DFT results

Calculations on interstitial Ti in As2Se3 in C2/m with r2SCAN+rVV10 (remark: the guest may have taken a host atom's site; this charge state isn't settled) yield a Bader charge on Ti for defect charge state q = +4 of 1.73 e, a Bader charge on Ti for defect charge state q = +3 of 1.63 e and a Bader charge on Ti for defect charge state q = +2 of 1.62 e.
Calculations on a Ti interstitial ($\mathrm{Ti_{i}}$) in rhombohedral antimony telluride with r2SCAN+rVV10 (remark: this charge state isn't settled) yield a Bader charge on Ti for defect charge state q = +2 of 1.33 e and a Bader charge on Ti for defect charge state q = +1 of 1.33 e.
Calculations on a Ti interstitial ($\mathrm{Ti_{i}}$) in ordered Hf$_{0.5}$Zr$_{0.5}$O$_2$ in P$\bar{1}$ (ordered phase of the alloy) with r²SCAN yield a Bader charge on Ti for defect charge state q = +4 of 2.20 e, a Bader charge on Ti for defect charge state q = +3 of 1.94 e, a Bader charge on Ti for defect charge state q = +2 of 1.70 e and a Bader charge on Ti for defect charge state q = +1 of 1.43 e.
Calculations on substitutional Ti on the Ga site (TiGa) in alpha-gallium nitride with r²SCAN yield a Bader charge on Ti for defect charge state q = +1 of 2.06 e.